formula	symmetry	method	result
La2RhPt	P21/m	r²SCAN	resistivity–mean free path product along the worst axis 19.0 ×10⁻¹⁶ Ω m²
Pd8Al2B	C2/m	r²SCAN	resistivity–mean free path product along the worst axis 15.7 ×10⁻¹⁶ Ω m²
Ti2Pd9Ag	P4/mmm	r²SCAN	resistivity–mean free path product along the worst axis 29.3 ×10⁻¹⁶ Ω m²
Sc2NiAl4Si2	I4/mmm	r²SCAN	resistivity–mean free path product along the worst axis 67.6 ×10⁻¹⁶ Ω m²
ScRhCuAu	Pmmm	r²SCAN	resistivity–mean free path product along the worst axis 35.2 ×10⁻¹⁶ Ω m²
Ca2Rh3Si5	C2/c	r²SCAN	resistivity–mean free path product along the worst axis 52.5 ×10⁻¹⁶ Ω m²
Hf2MoB2	P4/mbm	r²SCAN	resistivity–mean free path product along the worst axis 15.8 ×10⁻¹⁶ Ω m²
CePd2P2	I4/mmm	r²SCAN	resistivity–mean free path product along the worst axis 18.8 ×10⁻¹⁶ Ω m²; spin polarization of the current -14 %
Ti6IrGa3	P21/m	r²SCAN	resistivity–mean free path product along the worst axis 43.3 ×10⁻¹⁶ Ω m²; spin polarization of the current -2 %
Ti2CBi	P63/mmc	r²SCAN	resistivity–mean free path product along the worst axis 37.0 ×10⁻¹⁶ Ω m²
Sc3Pd2Zn9	Immm	r²SCAN	resistivity–mean free path product along the worst axis 21.1 ×10⁻¹⁶ Ω m²
Hf3Ni2CuAl3	P-62m	r²SCAN	resistivity–mean free path product along the worst axis 72.1 ×10⁻¹⁶ Ω m²